magnesium mercury zinc telluride (MgHg2Zn2Te5) (R3m) | PBEsol (remark: doubtful) | mean lattice thermal conductivity at 300 K 1.802 W/(m K) | lattice thermal conductivity along the c axis at 300 K 0.975 W/(m K) | mean lattice thermal conductivity at 300 K with a single isotope of each element 1.820 W/(m K)
O5 Ra3 S1 Sr3 (Cm) | HSE06 | computed band gap 4.00 eV
CoPd5 (Cmmm) | optB88-vdW | magnetic moment 0.57 μB per atom
francium calcium chloride (Fr2CaCl4) (I4/mmm) | PET-MAD-S 1.6 (machine-learned potential) | elastic constant C11 43.21 GPa | elastic constant C12 0.01 GPa | elastic constant C13 4.16 GPa | elastic constant C33 24.96 GPa | elastic constant C44 -1.61 GPa
ScNbAs (P4/nmm) | HSE06 | computed band gap 0.00 eV
KNa2TlBrCl3 (Pm), +1.5% biaxial strain in the (001) plane | r²SCAN | lowest optical phonon at the zone centre (negative if imaginary) 47.18 cm⁻¹
C6 Ge3 Si1 (Cm) | vdW-DF-cx (remark: doubtful: it includes the strain energy of another functional's geometry) | energy of mixing from Si2C3 and Ge2C3 in the C2/m structure 3.464 meV/atom
zirconium tungsten nitride (ZrWN) (Imma) | PET-MAD-S 1.6 (machine-learned potential) | lowest optical phonon at the zone centre (negative if imaginary) 103.2 cm⁻¹
Ni5AuAg2 (Fmm2) | MACE-MPA-0 (machine-learned potential) | volume 13.6 Å³ per atom
MgCd2Zn2Se5 (Imm2) | r²SCAN (remark: without LO-TO splitting) | highest zone-center phonon 321 cm⁻¹
zirconium titanium silicide (ZrTi3Si4) (Cm) | vdW-DF-cx | volume 15.4 Å³ per atom
gold gallium telluride (AuGaTe2) (I-42d), on the lattice of AgGaTe2 | PBEsol | lowest optical phonon at the zone centre (negative if imaginary) 25.02 cm⁻¹